First-principles data

Si, substitutional Al, defect charge -1, concentration 1e20 cm⁻³, carrier-phonon scattering not included | HSE06 (partly with r2SCAN force constants) + T-matrix and Boltzmann transport (remark: the same calculation in r2SCAN missed its lab check on dopants that give free carriers) | mean phonon-defect scattering rate at 1 THz (mass perturbation only): 4e-05 ns⁻¹ | mean phonon-defect scattering rate at 1.5 THz (mass perturbation only): 0.00022 ns⁻¹ | mean phonon-defect scattering rate at 2 THz (mass perturbation only): 0.00075 ns⁻¹ | mean phonon-defect scattering rate at 3 THz (mass perturbation only): 0.0060 ns⁻¹ | mean phonon-defect scattering rate at 4 THz (mass perturbation only): 0.042 ns⁻¹ | mean phonon-defect scattering rate at 6 THz (mass perturbation only): 0.086 ns⁻¹
the reaction SiBr3CH3* → SiBr3* + CH3* on Si-terminated C49-TiSi2(021) (axes a < c < b) | r2SCAN+rVV10//rev-vdW-DF2 (remark: not checked against measurements) | ΔrE for separately adsorbed species: -0.91 eV